Computed values

Sc6InGaN8 (Immm) was studied in LDA, where its mean electron mass equals 0.23 m_e. The point defect V_Sn^0 in rock-salt SnTe (supercell of 32 atoms, under tellurium-rich conditions) was studied in SevenNet-0 (machine-learned potential), where its defect formation energy equals -0.15 eV. Within WC, the cubic Mn3Ge (111) surface (Pm-3m, No. 221) (slab thickness = 4.1 Å) is found to have a density of states within about 0.2 eV of the Fermi level of 0.940 states/eV per atom, a spin polarisation near the Fermi level of 30.47 % and a largest spin moment on one atom of 0.926 μB. Sb substituting for Mo (site 2 of 2) in ZrNbMo2S8 (P3m1) (1 in 6) was studied in vdW-DF-C09, where its density of states within about 0.4 eV of the Fermi level equals 0.365 states/eV per atom. The point defect Ru_Nb^0 in L12 Ru3Nb (Pm-3m, No. 221) (cell size N_atoms = 32) was studied in PBE, where its mean outward shift of the defect site's first shell of neighbours equals -0.056 Å and its largest shift of a host atom equals 0.056 Å. The (11-20) surface of TiO (P-6m2) (8.4 Å film) was studied in PBEsol, where its density of states within about 0.2 eV of the Fermi level equals 0.756 states/eV per atom. Within PBEsol, orthorhombic ordered NiGe0.25Si0.75 (Amm2, No. 38) is found to have a density of states within about 0.4 eV of the Fermi level of 0.301 states/eV per atom. the monoclinic NiKS2 (001) surface (C2/c, No. 15) (slab thickness = 10.2 Å) was studied in r2SCAN (remark: doubtful: it includes the strain energy of another functional's geometry), where its surface energy equals 0.51 J/m2. monoclinic Cd2ZnMg3Te6 (Cm, No. 8) was studied in PBEsol, where its static permittivity equals 9.7. Within PBEsol, the orthorhombic Au2Ag (010) surface (Immm, No. 71) (slab thickness = 4.1 Å) is found to have a density of states within about 0.2 eV of the Fermi level of 0.329 states/eV per atom. Within PBE, Ca2F3Cl (R3m) is found to have an energy of formation of -3.56 eV/atom. The (001) surface of rock-salt ZrN (Fm-3m) (9.2 Å film) was studied in LDA, where its work function equals 2.56 eV. In experiments on ZrN (Fm-3m), the work function is 3.9 eV.